Simulation summary

r²SCAN+rVV10 run on C10H11BrN4 (P-1) finished: hole effective mass mh* at 5° from the (001) normal = 2.6 m_0, hole effective mass along b = 11 m_0
r²SCAN run on LiAcOS (P4/nmm, No. 129) finished: in-plane (ab) hole effective mass = 1.9 m_0, hole effective mass along [001] = 1.9 m_0
r²SCAN run on TlBaVO4 (Pnma) finished: hole effective mass along [001] = 1.1 m_0, mh* along a = 2.0 m_0, hole effective mass along b = 2.0 m_0
r²SCAN+rVV10 run on KNaMg2Sb2 (P4mm, No. 99) finished: in-plane (ab) hole effective mass = 0.40 m_0, hole effective mass along [001] = 11 m_0
r²SCAN run on LiYHf2N4 (Cmcm, No. 63) finished: hole effective mass along [001] = 0.41 m_0, hole effective mass along b = 2.8 m_0, mh* along a = 3.5 m_0
r²SCAN+U+rVV10 run on K2NaVI6 (R-3, No. 148) finished: in-plane (ab) hole effective mass = 2.8 m_0, hole effective mass along [001] = 0.53 m_0
r²SCAN run on RbAg(SeO4)2 (C2/m, No. 12) finished: hole effective mass along b = 1.6 m_0, m* of holes at 11° from the normal to (100) = 32 m_0
r²SCAN run on Sr3TbRhO6 (R-3c) finished: in-plane (ab) hole effective mass = 4.6 m_0, hole effective mass along [001] = 5.2 m_0
r²SCAN+rVV10 run on C6H8ClNO (P21/c) finished: hole effective mass mh* at 2° from the (001) normal = 19 m_0, hole effective mass along b = 30 m_0, mh at 2° to [100] = 31 m_0
r²SCAN run on GdBiF6 (Amm2) finished: mh* along a = 1.2 m_0, hole effective mass along [001] = 3.5 m_0, hole effective mass along b = 6.2 m_0
r²SCAN+rVV10 run on Cs2TaNiSe4 (C2/c, No. 15) finished: hole effective mass along b = 2.8 m_0, valence-band hole effective mass at an angle of 7° to c = 20 m_0
r²SCAN+rVV10 run on C8H12N2O4 (P-1) finished: m* of holes at 22° from the normal to (100) = 12 m_0, effective mass of holes at an angle of 12° to [110] = 16 m_0
r²SCAN run on Pd(BF4)F (P4/n) finished: hole effective mass along [001] = 0.38 m_0
r²SCAN run on AgNbWO6 (P-31c, No. 163) finished: in-plane (ab) hole effective mass = 1.5 m_0, hole effective mass along [001] = 0.84 m_0
r²SCAN run on KRhTeO6 (P312, No. 149) finished: in-plane (ab) hole effective mass = 5.2 m_0, hole effective mass along [001] = 11 m_0
r²SCAN run on Ta4Co5As5 (I-4, No. 82) finished: in-plane (ab) hole effective mass = 11 m_0, hole effective mass along [001] = 3.1 m_0